(100) Co2 Fe1 Pt1 surface in I-4m2, #119, 5.4 Å thick
functional: r2SCAN
surface energy γ: 2.30 J m⁻²

(001) Cr1 La1 S3 surface in Pnma, #62, 6.5 Å thick
functional: HSE06
surface energy γ: 0.80 J m⁻²

YAuSi in P-62m, (10-10) surface, 18.0 Å film
functional: PBEsol
surface energy γ: 1.70 J m⁻²

(110) Cu1 Hf1 Sc1 surface in I4mm, #107, 11.1 Å thick
functional: PET-MAD-S 1.6 (machine-learned potential)
surface energy γ: 1.59 J m⁻²

(10-10) Pt1 Sc6 Te2 surface in P-62m, #189, 20.1 Å thick
functional: r2SCAN+SOC
remark: doubtful: it includes the strain energy of another functional's geometry
surface energy γ: 0.84 J m⁻²

(100) Au1 Ni2 Zn1 surface in I-4m2, #119, 5.6 Å thick
functional: BLYP
remark: doubtful: it includes the strain energy of another functional's geometry
surface energy γ: 1.24 J m⁻²

(11-20) Co1 Pt3 surface in R-3m, #166, 8.2 Å thick
functional: SevenNet-0 (machine-learned potential)
surface energy γ: 1.76 J m⁻²

BeHgS2 in R3m, (11-20) surface, 9.3 Å film
functional: MS-PBEl
remark: doubtful: it includes the strain energy of another functional's geometry
surface energy γ: -0.04 J m⁻²

(100) Fe2 Lu1 Si2 surface in I4/mmm, #139, 7.7 Å thick
functional: HSE06
remark: doubtful: it includes the strain energy of another functional's geometry
surface energy γ: 0.95 J m⁻²

(100) Ca1 Nb2 O6 Sr1 surface in I-42m, #121, 8.4 Å thick
functional: r2SCAN
surface energy γ: 1.38 J m⁻²

(100) As1 Ca2 Mg1 P1 surface in Cmc21, #36, 8.4 Å thick
functional: OFR2
remark: doubtful: it includes the strain energy of another functional's geometry
surface energy γ: 1.09 J m⁻²

BaLaAl2Ge2 in P-3m1, (11-20) surface, 8.6 Å film
functional: PET-OMAD-S (machine-learned potential)
surface energy γ: 0.78 J m⁻²